First-principles data

α-cristobalite SiO2(101) surface with 4.9 single silanol groups per nm², N atom (in CH5AlN; bonded to 2 H and Al; accepting an H bond from O) of the adsorbed product of the step O-AlMe2* + NH3 → O-AlMe(NH2)* + CH4 (earlier: AlMe3 monomer binds at O-H and loses Me as CH4), adsorbate coverage of 0.61 per nm²
functional: PBEsol ΔSCF on r2SCAN+rVV10 geometries
remark: its lab check passed, but had no case like this; the product may have lower forms
N 1s binding energy (referenced to the vacuum level of the adsorbate-free surface, calibrated to one measured line): 404.01 eV

β-Si3N4 (0001) surface without adsorbates, N atom (in C9H24HfN3; bonded to 2 C and Hf) of the adsorbed product of the step Hf(NEtMe)4 → Hf(NEtMe)3* + NEtMe*, adsorbate coverage of 0.67 per nm²
functional: HSE06 ΔSCF on r2SCAN+rVV10 geometries
remark: its lab check passed, but had no case like this; the surface is metastable, as it has a lower form; the product may have lower forms
N 1s binding energy (referenced to the vacuum level of the adsorbate-free surface, calibrated to one measured line): 404.58 eV
ΔEB(N 1s) relative to the substrate line: 1.92 eV

Cl-terminated Si(100)-(2×1) (one Cl per dimer atom), N atom (bonded to H and 2 C) of intact adsorbed imidazole, adsorbate coverage of 0.85 per nm²
functional: PBEsol ΔSCF on r2SCAN+rVV10 geometries
remark: a bond of the surface opens; less sure, as electrons probably drifted into a level that the hole pulls down
N 1s binding energy (referenced to the vacuum level of the adsorbate-free surface, calibrated to one measured line): 407.33 eV

Mo(110) with one threefold-site O atom per two top-layer Mo atoms (2×1 periodicity), N atom (bonded to 2 C and Hf; one of 2 alike) of intact adsorbed Hf(NMe2)4, adsorbate coverage of 0.89 per nm²
functional: r2SCAN ΔSCF on r2SCAN+rVV10 geometries
remark: its lab check passed, but had no case like this; partly dissociated, with a bond stretched by over 18%; at best metastable, as a reacted form is lower; the hole is probably overscreened in this small cell
N 1s binding energy (referenced to the Fermi level, calibrated to one measured line): 397.96 eV

(2×2)-O/Ru(0001) (0.25 ML, hcp hollow), N atom (bonded to 2 C and Si) of intact adsorbed SiMe3(NEt2), adsorbate coverage of 0.99 per nm²
functional: PBEsol ΔSCF on r2SCAN+rVV10 geometries
remark: its lab check passed, but had no case like this; the hole is probably overscreened in this small cell
N 1s binding energy (referenced to the Fermi level, calibrated to one measured line): 398.13 eV